Simulation summary

According to HISS, a (100)-oriented Ga1 Pd2 Sc2 surface (space group Immm) (8.5 Å slab) (remark: doubtful: it includes the strain energy of another functional's geometry) has a surface energy of 1.62 J/m^2.
At the r²SCAN level, a (100)-oriented Ca1 Co1 Ru1 Si2 surface (space group I-4m2) (6.0 Å slab) shows a surface energy of 2.03 J/m^2.
According to GGA-PBEsol, a (10-10) thin film of La3 Ni1 Pt2 Sn3 (~13 Å thick, indexed on the ordered crystal's axes, outermost La replaced by Lu) has a calculated energy gap of 0.00 eV.
At the r2SCAN+rVV10 level, a (110)-oriented dicobalt diphosphate surface (space group C2/m) (10.0 Å slab) shows a largest on-site spin moment of 2.688 Bohr magnetons.
At the GGA-PBEsol level, Cu6 Ni5 (space group C2/m) shows a cell volume per atom of 10.8 Å³ per atom.
According to r²SCAN, neutral antisite Ti on the Al sublattice (TiAl) in Al2 Ba1 O8 Ti2 (space group P-3) (pure-element reservoirs, 26-atom supercell) has a defect formation enthalpy ΔH_f of 1.25 eV.
According to r²SCAN, the (110) surface of Ru3RhAl4 (space group P4/mmm) (6.3 Å film) has a calculated energy gap of 0.00 eV.
According to HSE06, a Ga atom occupying a Si lattice site (GaSi) in C1 Ce1 Mo2 Si2 (space group P4/mmm) (substitution level 1/8) has an average DOS within approximately ±0.4 eV of the Fermi level of 0.521 states/eV per atom.
At the MS1 level, Al1 Ba2 O6 W1 (space group Fm-3m) shows an average DOS within approximately ±0.4 eV of the Fermi level of 0.454 states/eV per atom.
At the r2SCAN+SOC level, a (100)-oriented Al1 Ga2 La1 Pt1 surface (space group Imm2) (4.3 Å slab) shows an average DOS within approximately ±0.2 eV of the Fermi level of 0.855 states/eV per atom.
According to PBEsol+SOC, a Pt atom occupying a Ta lattice site (PtTa) in tantalum(V) oxide (space group Pmmn) (25% Pt doping) (remark: doubtful) has a M_tot per cell of 0.139 Bohr magnetons, a largest on-site spin moment of 0.065 Bohr magnetons and a maximum on-site orbital magnetic moment (absolute value) of 0.012 Bohr magnetons.
According to PBEsol+D3(BJ), Al1 Ga1 Mg1 S2 Se1 Te1 (space group P1) has a cell volume per atom of 24.1 Å³ per atom.